formula  space group  case  method  remark  energy of formation [eV]
Ag8Al3  #12  v_{Ag}^0 (site 2 of 4), Al-rich environment, 33 atoms per supercell  HSE06  doubtful: it includes the strain energy of another functional's geometry  0.65
Ca2Rh4InSb3  P-4m2  neutral Sb vacancy (4-fold site), 30-atom cell, from the pure elements  r²SCAN  -  2.55